Crystal  Space group  Functional  V$_{zz}$ at the Ca nucleus [×10²¹ V/m²]  Electric field gradient asymmetry η at the calcium nucleus  Magnitude of e²qQ/h at the Ca site [MHz]  Highest-frequency Ca NQR line [MHz]  V$_{zz}$ at the Bi nucleus [×10²¹ V/m²]  Electric field gradient asymmetry η at the bismuth nucleus
CaBi(BF$_{4}$)F$_{6}$  P2$_{1}$/c, monoclinic  r²SCAN  1.47  0.80  1.45  0.290  12.7  0.35